Computed values

[PBEsol on HSE06 bands + spin-orbit coupling] Al2RuZr (F-43m, #216): electron mobility averaged over all directions at 300 K = 205.2 cm2/V·s, directionally averaged hole mobility at 300 K = 169.2 cm2/V·s
[PBEsol on HSE06 bands + spin-orbit coupling] SnGa2ZnN4 (Pmm2, #25): electron mobility averaged over all directions at 300 K = 2156 cm2/V·s, directionally averaged hole mobility at 300 K = 65.48 cm2/V·s
[PBEsol on HSE06 bands + spin-orbit coupling] InGaAl2P4 (Amm2), +1% biaxial strain in the (001) plane: electron mobility averaged over all directions at 300 K = 388.0 cm2/V·s, average electron mobility in the strained plane at 300 K = 515.8 cm2/V·s, electron mobility μ_e normal to the strain plane at 300 K = 132.4 cm2/V·s, directionally averaged hole mobility at 300 K = 165.4 cm2/V·s, average hole mobility in the strained plane at 300 K = 181.6 cm2/V·s, μ_h (300 K, perpendicular to the strained plane) = 133.1 cm2/V·s
[PBEsol on HSE06 bands + spin-orbit coupling] ZrCaN2 (R-3m, #166), at 4 GPa: electron mobility averaged over all directions at 300 K = 366.2 cm2/V·s, ab-plane electron mobility μ_e at T = 300 K = 373.0 cm2/V·s, electron mobility along the c axis at 300 K = 352.8 cm2/V·s, directionally averaged hole mobility at 300 K = 182.0 cm2/V·s, hole mobility within the (001) plane at 300 K = 216.1 cm2/V·s, out-of-plane (c-axis) hole mobility at 300 K = 113.9 cm2/V·s
[PBEsol on HSE06 bands + spin-orbit coupling] rhombohedral boron monosulfide: electron mobility averaged over all directions at 300 K = 157.3 cm2/V·s, ab-plane electron mobility μ_e at T = 300 K = 194.7 cm2/V·s, electron mobility along the c axis at 300 K = 82.40 cm2/V·s, directionally averaged hole mobility at 300 K = 164.4 cm2/V·s, hole mobility within the (001) plane at 300 K = 91.20 cm2/V·s
[PBEsol on HSE06 bands + spin-orbit coupling] Ga2STe2 (Imm2): electron mobility averaged over all directions at 300 K = 129.6 cm2/V·s, directionally averaged hole mobility at 300 K = 81.60 cm2/V·s
[PBEsol on HSE06 bands + spin-orbit coupling] PtSr2H4 (I4/mmm, #139): electron mobility averaged over all directions at 300 K = 50.00 cm2/V·s, ab-plane electron mobility μ_e at T = 300 K = 74.05 cm2/V·s, electron mobility along the c axis at 300 K = 1.919 cm2/V·s, directionally averaged hole mobility at 300 K = 43.21 cm2/V·s, hole mobility within the (001) plane at 300 K = 64.81 cm2/V·s, out-of-plane (c-axis) hole mobility at 300 K = 0.014 cm2/V·s
[PBEsol on HSE06 bands + spin-orbit coupling] pseudocubic Si3P4 (P-43m, #215), biaxial ε_∥ = -0.75%, (110) plane (remark: doubtful): electron mobility averaged over all directions at 300 K = 319.9 cm2/V·s, average electron mobility in the strained plane at 300 K = 253.3 cm2/V·s
[PBEsol on HSE06 bands + spin-orbit coupling] wurtzite InN (P63mc), +3% shear strain between [1-100] and [0001] (remark: doubtful: the differences between the cells may be largely numerical noise or rounding): electron mobility averaged over all directions at 300 K = 5545 cm2/V·s; vs experiment: InN (wurtzite, P63mc): electron mobility = 3200 cm²/(V s) (298 K, low doping)
[PBEsol on HSE06 bands + spin-orbit coupling] B3N2P (I-4m2, #119), -2.4% uniaxial deformation along [110]: electron mobility averaged over all directions at 300 K = 557.7 cm2/V·s, electron mobility along the stress direction at 300 K = 219.7 cm2/V·s, average electron mobility perpendicular to the stress at 300 K = 726.7 cm2/V·s, directionally averaged hole mobility at 300 K = 227.3 cm2/V·s, average hole mobility perpendicular to the stress at 300 K = 225.3 cm2/V·s
[PBEsol on HSE06 bands + spin-orbit coupling] InGaAlN3 (Cm), -0.8% biaxial strain in the (010) plane: electron mobility averaged over all directions at 300 K = 974.5 cm2/V·s, average electron mobility in the strained plane at 300 K = 963.9 cm2/V·s, electron mobility μ_e normal to the strain plane at 300 K = 995.8 cm2/V·s, directionally averaged hole mobility at 300 K = 42.44 cm2/V·s, average hole mobility in the strained plane at 300 K = 13.13 cm2/V·s, μ_h (300 K, perpendicular to the strained plane) = 101.1 cm2/V·s
[PBEsol on HSE06 bands + spin-orbit coupling] GaBAs2 (R3m): electron mobility averaged over all directions at 300 K = 254.7 cm2/V·s, ab-plane electron mobility μ_e at T = 300 K = 262.3 cm2/V·s, electron mobility along the c axis at 300 K = 239.5 cm2/V·s, directionally averaged hole mobility at 300 K = 986.0 cm2/V·s, hole mobility within the (001) plane at 300 K = 1256 cm2/V·s, out-of-plane (c-axis) hole mobility at 300 K = 446.9 cm2/V·s